[LAK on r2SCAN geometries] a-Ga-Zn-O (cation ratio Ga:Zn = 1:2), O vacancy (charge +1; the missing O was bonded to 2 Ga and 1 Zn; nearest metals Zn at 1.8 Å, Ga at 1.9 Å, Ga at 2.3 Å, Zn at 2.8 Å and Ga at 3.4 Å) (remark: not checked against measurements; a learned potential made the glass; it may ionize in a larger cell; this form is never the stable one in HSE06): overall ESR hyperfine broadening from In, Ga and H nuclei (standard deviation σ) = 58.9 mT, residual In, Ga and H hyperfine-induced ESR width without the dominant nucleus (SD of the full spectrum about its centre) = 3.3 mT, spin delocalization (participation ratio, fraction of the ~160-atom cell) = 0.053